| Crystal | Space group | System | Method | Remark | Result |
|---|---|---|---|---|---|
| reaction TiCl4* + SiI3* → TiCl3* + SiClI3* on Si-terminated TiSi(210) (axes b < c < a) | - | - | harmonic transition-state theory on r2SCAN+rVV10//rev-vdW-DF2 | the same calculation in rev-vdW-DF2 missed its lab check on barriers; an adsorbate has partly split; close to its periodic image, so may depend on the cell's size; only an estimate, as no saddle converged | log10 of the forward rate constant in s⁻¹ at 200 °C, per site at unit coverages -4.2; log10 of the forward rate constant in s⁻¹ at 300 °C, per site at unit coverages -1.2; log10 of the forward rate constant in s⁻¹ at 400 °C, per site at unit coverages 0.9; lg(k_rev/s⁻¹) at 300 °C, site-normalised, unit coverages 2.1 |
| β-Ga2O3 | C2/m | Cl migration by the interstitial mechanism, path: the lowest for long-range travel along one line, charge +1 | hybrid DFT (HSE06) | a rival form or path lies close; not checked against measurements | migration volume (positive if pressure raises the barrier) -2.5 Å^3; rate of change of the diffusion barrier with equibiaxial tensile strain in the (001) plane 15 meV/%; strain derivative of the migration barrier for uniaxial stress along [100] (tensile strain positive) -68 meV/% |
| lutetium and tantalum co-doped HfO₂, monoclinic P21/c polymorph, 6.25% and 6.25% of cation sites respectively | - | fully relaxed Hf₂₈Lu₂Ta₂O₆₄ supercell, one special quasi-random structure | r2SCAN+rVV10 | - | mean q_B(Lu) 2.21 e; mean q_B(Hf) 2.72 e; mean q_B(Ta) 3.04 e; mean q_B(O) -1.36 e |
| a-InGaZnO (In:Ga:Zn = 1:1:4) | - | Zn atom (bonded to 4 O; 3.99 Å from the defect) at interstitial H (charge -1; as H on metal; nearest metals Zn at 1.6 Å, Zn at 1.9 Å, Zn at 2.6 Å, Zn at 2.8 Å and Zn at 2.9 Å) | DFT (r2SCAN) | not checked against measurements; a learned potential made the glass; usually not the lowest form at this charge; includes a lasting rearrangement of the glass; without the cell's charged background, about 0.2 eV higher per unit of positive charge; with the core hole its sign may differ | Zn 1s BE shift (initial state only) vs. mean Zn BE of the defect-free film -0.19 eV; initial-state zinc 1s core-electron binding energy minus that of the same atom without the defect -0.18 eV |
| O vacancy with added NH near the interface of amorphous Al2O3 on bixbyite In2O3(001) | - | depth into In₂O₃ (bixbyite) from interface 1: 0.0 Å | DFT (r2SCAN) | one site in one model; not checked against measurements | passivation reaction energy (negative if exothermic) exchanging atoms with N2 molecules and H2 molecules (Fermi level at mid-gap of bixbyite In2O3) -0.68 eV; passivation reaction energy (negative if exothermic) from NH3, releasing H2 (Fermi level at mid-gap of bixbyite In2O3) 0.31 eV |
| amorphous In-Zn oxide (In:Zn = 5:1) | - | O atom (bonded to 4 In; 2.94 Å from the defect) at interstitial H (charge -1; as a hydroxyl; nearest metals In at 2.6 Å, In at 2.7 Å, In at 2.8 Å, In at 2.9 Å and In at 2.9 Å) | HSE06 on r2SCAN geometries | such values missed their lab check; a learned potential made the glass; it may ionize in a larger cell; metals trap two of the electrons, and in HSE06 such forms are almost never as stable as charge +1; includes a lasting rearrangement of the glass | ¹⁷O quadrupole coupling C_Q (eQV_zz/h) 2.25 MHz |
| free pair of neutral rhodium and gold atoms | - | most stable electronic state found within the spin-unrestricted approach | scalar-relativistic r2SCAN | spin-contaminated, so the true ground state's may differ | N_α − N_β at R = 0.45 Å 2; N_α − N_β at R = 0.6 Å 0.00 |
| N(CH3)3 adsorbed on Al/Sc-terminated Al3Sc(111) | - | - | rev-vdW-DF2 | - | ΔZPE of adsorption 0.06 eV; net Bader charge of the adsorbate -0.07 e; adsorption-induced work function change at a coverage of one adsorbate per 1.16 nm² -0.75 eV; maximum harmonic vibrational wavenumber of the adsorbate 3026 cm⁻¹ |
| gaseous ZrH(OMe)3 | - | - | PBE0-D3(BJ) | - | permanent dipole moment 2.90 D; HOMO level -7.35 eV; computed energy difference between the LUMO and the HOMO 7.01 eV; zero-point vibrational correction 341.6 kJ mol⁻¹; S° at T = 298 K 464 J/(mol K); harmonic frequency of the mode with the highest IR intensity 1206 cm⁻¹ |
| methylated silica glass (SiCOH) with three Si atoms for every two methyl groups (simulation cell Si₂₇C₁₈O₄₅H₅₄) | - | reaction Si-CH3 + CH3OH → Si-OCH3 + CH4 of one molecule with one Si-CH3 bond, a single typical 1.83 Å bond between the attacked Si (bound to 3 O, 1 C) and the leaving C (bound to 3 H, 1 Si, angles to the bond 108°, 111°, 113°) | PBE0-D3(BJ) on r2SCAN+rVV10 geometries | the glass is a bond-switching model | computed zone-centre energy gap of the cell prior to the molecule's arrival 7.97 eV; computed band gap E_g of the simulation cell (Γ point, pre-reactive complex) 7.30 eV; computed gamma-point energy gap of the simulation cell at the TS geometry 7.44 eV; computed E_g(Γ) of the product cell 7.96 eV |
| the gas-phase reaction Cu(acac)(PEt3) → Cu(acac) + PEt3 | - | acac: acetylacetonato | PBE0-D3(BJ) | - | R(Cu-P_LG) in the reactant, LG = leaving group 2.126 Å; Σ(Wiberg-Mayer bond orders) to the leaving ligand 0.55; relaxed force constant of the breaking bond 174 N/m; sum of Bader atomic charges over the leaving ligand in the reactant 0.23 e; electronic bond dissociation energy without fragment relaxation 220 kJ mol⁻¹ |
| a free-standing (100) film of 8 cation layers cut from tetragonal (P42/nmc) Hf0.5Zr0.5O2 | - | indexed on a 3.6 × 3.6 × 5.2 Å cell, Hf and Zr in alternate planes, with 4 H2O taken up on each face per 37 Å² cell | PBEsol on r2SCAN+rVV10 geometries | the same calculation in r2SCAN+rVV10 missed its lab check | γ_surf (mean of both faces, relative to the crystal and free H2O at 0 K) -0.58 J/m^2 |
| Ru(PhEt) adsorbed on Ru(0001) | - | PhEt: ethylbenzene | optB88-vdW//rev-vdW-DF2 | the same calculation in rev-vdW-DF2 missed its lab check | formation energy relative to Ru(s), CH₄(g) and H₂(g) 6.48 eV |
| AlN with dual cation substitution by Ca (4.17%) and Hf (4.17%) in the layered-hexagonal (h-BN-type) phase, layers held planar | - | fully relaxed Al₄₄Ca₂Hf₂N₄₈ supercell, one special quasi-random structure | HSE06 on r2SCAN+rVV10 geometries | not checked against measurements | energy relative to the wurtzite phase 195.4 meV per formula unit |
| clean (0001) surface of cobalt | - | reaction HfCl4 → HfCl3* + Cl* at a full inhibitor layer of ethanol (bound by EtOH → C2H5O* + ½ H2; 5.4 per nm²), 1.47 nm² slab cell, gas phase at 10 Pa | transition-state theory on rev-vdW-DF2//r2SCAN+rVV10 | not checked against measurements; from a constrained structure, not a true saddle; the inhibitors move aside, over an unknown barrier; the product can fall back, so it assumes a further step that takes 1 s; the top may be a constrained point on the way into the layer; with estimated vibrations | log10 of the site-normalised net rate (s⁻¹) at 150 °C, parallel reactions not considered -7.8; log10 of the site-normalised net rate (s⁻¹) at 250 °C, parallel reactions not considered -8.7; log10 of the site-normalised net rate (s⁻¹) at 350 °C, parallel reactions not considered -9.3 |
| intermetallic LiRhAl₂ | Fm3̄m | - | DFT (r2SCAN) | not checked against measurements | λ_e-ph 0.409; transport e-ph coupling strength λ_tr 0.428; logarithmic average phonon frequency ω_log 19.9 meV |
| the gas-phase reaction V(SiMe3)Cl3 → VCl3 + SiMe3 | - | - | a collision-limit estimate on PBE0-D3(BJ) | not checked against measurements | upper-limit estimate of log10(k_∞ / s⁻¹) at T = 200 °C 1.6; upper-limit estimate of log10(k_∞ / s⁻¹) at T = 300 °C 4.7; upper-limit estimate of log10(k_∞ / s⁻¹) at T = 400 °C 6.8 |
| [SiF₄(OH)₂]²⁻ + HF ⇌ [SiF₅(OH)]²⁻ + H₂O in water | - | - | ωB97M-V/SMD//B3LYP-D4 with 12 explicit outer waters plus a DLPNO-CCSD(T) correction found without them | not checked against measurements, and ωB97M-V/SMD's mean absolute error on binding constants is 1.8 log units | log K_eq at 25 °C 9.4 |
| CHCCCH₂CHC* → CHCCCHCHC* + H* on Rh(211) | - | - | harmonic transition-state theory on RPBE//rev-vdW-DF2 | - | log10 k_f(200 °C) in s⁻¹ 2.6; log10 k_f(300 °C) in s⁻¹ 4.5; log10 k_f(400 °C) in s⁻¹ 5.8; lg(k_rev/s⁻¹) at 300 °C, site-normalised, unit coverages 3.1 |
| Br atom transfer from adsorbed SiHBr₃ to the Si-terminated Mo₃Si(110) surface, leaving SiHBr₂* | - | - | harmonic transition-state theory on rev-vdW-DF2 | this method missed its lab check on barriers; it probably has a faster way to split; DFT didn't follow the whole path | log10 k_f(200 °C) in s⁻¹ 12.3; log10 k_f(300 °C) in s⁻¹ 12.3; log10 k_f(400 °C) in s⁻¹ 12.3; lg(k_rev/s⁻¹) at 300 °C, site-normalised, unit coverages 0.0; common logarithm of the reaction probability per molecule striking the surface from the gas at 300 °C -0.1 |
| C₂H₆ on unpassivated MgO(100) | - | adsorbed as the whole molecule, 0.71 per square nanometre | RPBE-D3//r2SCAN+rVV10 | - | E_ads (negative for stable adsorption) -0.33 eV |
| amorphous ternary oxide containing indium and zinc in a mole ratio of 1 to 2 | - | O atom (bonded to 4 Zn; 3.56 Å from the defect) at an O vacancy (charge 0; the missing O was bonded to 2 In and 2 Zn; nearest metals Zn at 1.7 Å, In at 1.8 Å, In at 2.1 Å, Zn at 2.9 Å and Zn at 3.5 Å) | DFT (r2SCAN) | such values missed their lab check; a learned potential made the glass; it may ionize in a larger cell | ¹⁷O quadrupole coupling C_Q (eQV_zz/h) -0.74 MHz; EFG tensor asymmetry 0.54 |
| gas-phase dissociative electron attachment e⁻ + Zr(CH2SiMe3)Cl3 → ZrCl3 + CH2SiMe3⁻ | - | - | B2GP-PLYP-D3(BJ)//ωB97X-D3(BJ) | not checked against measurements | reaction threshold energy from thermochemistry at 0 K 2.47 eV |
| aniline adsorbed on bare bixbyite Y2O3(111) | - | adsorbed as the whole molecule, 0.52 per square nanometre | r2SCAN+rVV10 | - | min. d(C–Y), adsorbate C to surface Y 3.02 Å; min. d(N–Y), adsorbate N to surface Y 2.59 Å; smallest H-acceptor separation among adsorbate-donated N-H···O hydrogen bonds 2.08 Å; largest change in N-H bond length on adsorption 0.018 Å |
| zinc-blende gallium monoarsenide | - | interstitial N, charge 0, spin 1/2, about C2v symmetry, nucleus: As with 4 Ga at 2.43 to 2.46 Å, 3.67 Å from the atom with the most spin, mean of 4 alike | hybrid DFT (HSE06) | the isotropic part lacks core polarization; in a test radical the isotropic part was over 25% off the all-electron value | principal HFCC A(⁷⁵As), smallest in magnitude 32.3 MHz; ⁷⁵As principal hyperfine coupling constant of intermediate magnitude 33.5 MHz; ⁷⁵As A-tensor principal value A_3 (ordered by increasing magnitude) 54.0 MHz |
| TiCp adsorbed on Si-terminated C49-TiSi2(021) (axes a < c < b) | - | - | RPBE//rev-vdW-DF2 | the same calculation in rev-vdW-DF2 missed its lab check | formation energy relative to Ti(s), CH₄(g) and H₂(g) 4.14 eV |
| Si–O bond cleavage by H2O in the PSG cluster model SiF₃-OPO(OH)₂ in aqueous solution | - | 3 additional explicit water molecules, pure water, associative mechanism | ωB97M-V/C-PCM//B3LYP-D4 | this method missed its lab check | Gibbs free energy of association of the separated reactants into the reactant complex at 25 °C 0.2 kJ mol⁻¹; relative Gibbs energy of TS1 (Si-O formation, 25 °C, separated reactants taken as zero) 7.4 kJ mol⁻¹; ΔG for forming the first intermediate, an adduct, from the separate reactants at 25 °C -19.3 kJ mol⁻¹; G(TS2) − G(separated reactants) for H transfer at 25 °C -7.0 kJ mol⁻¹; ΔG(IM2) relative to isolated reactants (adduct, T = 25 °C) -26.3 kJ mol⁻¹; TS3 free energy vs. free reactants (Si-O bond rupture, 25 °C) -17.9 kJ mol⁻¹ |
| gas-phase reaction SiCl3OCH3 → SiHCl3 + HCHO | - | - | optB88-vdW//PBE0-D3(BJ) | - | ΔH_rxn at 298 K 185.5 kJ mol⁻¹ |
| elementary step CH₂CHCHCH₂* + O* → CH₂CHCCH₂* + OH* on Ir(111) | - | - | r2SCAN+rVV10//rev-vdW-DF2 | not checked against measurements | ΔE_r (each adsorbed species calculated separately) -0.13 eV |
| (0001) surface of fluorinated α-Al₂O₃, 15.3 F atoms/nm² | - | reaction Al(CH3)* + F* + Al(CH3)3(g) → Al(CH3)2* + AlF(CH3)2(g) at a top Al atom (originally bonded to 3 O and 3 F), cell area 1.37 nm² | rev-vdW-DF2//r2SCAN+rVV10 | not checked against measurements | energy change on ligand uptake 1.04 eV |
| a 3-layer stack of GaS in AbbA BaaB AbbA stacking | - | sites lettered from the bottom, anions in capitals | HSE06 on r2SCAN+rVV10 geometries | not checked against measurements | mean on-site electrostatic potential of layer 2 with respect to that of layer 1 (layers labeled from the bottom) 7.2 mV; mean on-site electrostatic potential of layer 3 with respect to that of layer 2 (layers labeled from the bottom) -7.2 mV |
| gaseous Ru(OSi(NH2)3)(C2H5)(CO)2 | - | - | ωB97X-D3(BJ) | - | total dipole moment 3.95 D |